First-principles data

r2SCAN+U run on tetragonal La₂MoO₆ (I4₁/acd, #142) (remark: without LO-TO splitting) finished: highest zone-center phonon = 917 cm-1